{"formula": "2H-tungsten disulphide", "sg": "P63/mmc, #194", "case": "Mo-H pair (Mo_W–H_i)", "xc": "HSE06", "transition level above valence band (+1/0) [eV]": 0.79, "transition level below conduction band (+1/0) [eV]": 0.72, "transition level above valence band (0/-1) [eV]": 1.15, "transition level below conduction band (0/-1) [eV]": 0.36}